Simulation summary

Within GGA-PBEsol, the (100) surface of ZrTi4Ir (C2/m) (film thickness 4.0 Å) is found to have a mean density of states in a window of roughly ±0.2 eV centred on E_F of 1.504 states/eV per atom.
ordered ZnS0.5Se0.5 (I-42d) was studied in GGA-PBEsol, where its crystal density equals 4.836 g/cm³, its mean NN distance equals 2.354 Å, its cell parameter a equals 5.498 Å, its c-axis lattice parameter equals 10.99 Å and its mean bond length at the Zn site for 4-fold coordination equals 2.381 Å.
Neutral antisite Ca on the Zn sublattice (Ca_Zn) in Ca2ZnO3 (Immm) (cell size N_atoms = 30) was studied in GW (G0W0 from r2SCAN), where its theoretical largest spacing between adjacent energy levels near the Fermi level equals 5.020 eV and its theoretical electronic gap between occupied and empty levels equals 5.020 eV.
Within GGA-PBEsol, Ru-site Te (Te_Ru) in 6H-Ba3CaRu2O9 (site fraction 1/4) (remark: not the ground state) is found to have a theoretical electronic gap between occupied and empty levels of 0.000 eV.
ordered Hf0.5Zr0.5CoNiZn (P-4m2) was studied in r²SCAN, where its crystal density equals 9.777 g/cm³, its mean NN distance equals 2.594 Å, its mean bond length at the Zr site for 8-fold coordination equals 2.606 Å and its mean bond length at the Hf site for 8-fold coordination equals 2.590 Å.
Within GGA-PBEsol, a neutral missing Te atom (v_Te) in La2PTe (R-3m) (supercell size: 28 atoms, reference: pure elements) is found to have an E_f of 3.94 eV.
Within HSE, a neutral missing Nb atom (v_Nb) (site 3 of 5) in Nb12Al3Sn (Pmmm) (supercell size: 32 atoms, reference: pure elements) (remark: doubtful: it includes the strain energy of another functional's geometry) is found to have an E_f of 2.62 eV.
Cu2Sn3Pb (Pn-3m) was studied in r²SCAN, where its bulk modulus equals 69 GPa.
The (110) surface of TaAu4 (I4/mmm) (film thickness 8.2 Å) was studied in r2SCAN+D3(BJ), where its WF equals 4.77 eV.
ordered Ba0.5Sr0.5RhCoSn2 (Imma) was studied in PET-OMat-S (machine-learned potential), where its bulk modulus equals 75 GPa.
Within HSE, a (10-10)-cut slab of Sc2FeCo3 (about 8 Å thick, orientation given in the ordered crystal's axes, with niobium in place of the outermost scandium) is found to have a theoretical E_gap of 0.00 eV.
A nanosheet of Zr2TiS3Se3 was studied in HISS, where its CBM depth below vacuum equals 5.15 eV.
Within r²SCAN, Y-site In (In_Y) in Y2C3N6 (R-3c) (site fraction 1/8) is found to have a ΔE_sub of 5.08 eV.
Within r2SCAN+D3(BJ)+SOC, Ir2PdGa3 (P4/mmm) is found to have a mean density of states in a window of roughly ±0.2 eV centred on E_F of 0.219 states/eV per atom.
Within HSE, Ti-site Sc (Sc_Ti) in K2TiS3 (C2/c) (site fraction 1/4) is found to have a theoretical largest spacing between adjacent energy levels near the Fermi level of 1.769 eV and a theoretical electronic gap between occupied and empty levels of 0.000 eV.
The (110) surface of NbWMo3 (I4mm) (6.7 Å film) was studied in HSE (remark: doubtful: it includes the strain energy of another functional's geometry), where its surface energy per unit area equals 3.39 J/m².